DFT results

Task: estimate the PBEsol result for Cu2Nb2Sr [I4/mmm, no. 139].
Answer: formation enthalpy 0.3 eV/atom

Task: estimate the PET-OMat-S (machine-learned potential) result for Cd3Ni2Zr [P6/mmm, no. 191].
Answer: G_VRH 40.83 GPa, E_VRH 108.6 GPa, c11 155.0 GPa, c12 94.07 GPa, c13 69.61 GPa and c33 178.6 GPa

Task: estimate the PBEsol result for ordered Ba0.8Sr0.2O [I4/m, no. 87].
Answer: direction-averaged hole mass m_h (harmonic mean) 0.944 m_e, G_VRH 39.81 GPa, E_VRH 102.3 GPa, c11 136.1 GPa and c12 52.57 GPa

Q: What does PBEsol give for L12 Pt3Sn (+1% biaxial strain in (111), no Poisson relaxation)?
A: The DOS near E_F (about ±0.2 eV) is 0.315 states/eV per atom, the Fermi velocity averaged over the Fermi surface is 3.024 10⁵ m/s, the strain energy is 4.993 meV atom⁻¹ and the average in-plane stress (tensile positive) is 4.798 GPa.

Task: estimate the PBEsol result for BiGe2Rb2Sb [Cm, no. 8].
Answer: cell volume per atom 34 A^3/atom

Task: estimate the MS-B86bl result for K6OPo2 [P-3m1, no. 164].
Answer: direction-averaged hole mass m_h (harmonic mean) 1.139 m_e

Q: What does r2SCAN give for KP3 [I4/mcm, no. 140]?
A: The calculated bandgap is 1.4 eV.

Task: estimate the HSE06 result for TiZrPbSe6 [R3].
Answer: DOS near E_F (about ±0.2 eV) 0.459 states/eV per atom

Q: What does MS-PBEl give for InNi2 [Fd-3m, no. 227]?
A: The formation enthalpy is 0.0 eV/atom.

Task: estimate the r2SCAN result for LaO6Y3 [R3, no. 146].
Answer: formation enthalpy -3.8 eV/atom

Task: estimate the PET-OMat-S (machine-learned potential) result for AuMg6Zn [I4/mmm, no. 139].
Answer: c44 35.69 GPa, ν_VRH 0.294, longitudinal wave velocity of the polycrystalline aggregate 4.111 km s⁻¹, aggregate shear-wave velocity V_S 2.222 km s⁻¹ and Debye temperature derived from elastic moduli 270.3 K

Q: What does PBEsol give for ordered In0.2Al0.2Ga0.6P0.2As0.8 [Cm, no. 8]?
A: The calculated bandgap is 0.6 eV.